Simulation summary

formula, space group, functional, result
AcS, "Cmcm, #63", r²SCAN, ρ_calc 7.52 g/cm3; E_hull (compound itself excluded from the hull) 244 meV per atom; cohesive energy 5.29 eV atom⁻¹; DOS at E_F 0.44 per eV per atom
CsLiWO4, I-4, r²SCAN, ρ_calc 4.46 g/cm3; E_hull (compound itself excluded from the hull) -25 meV per atom; cohesive energy 5.51 eV atom⁻¹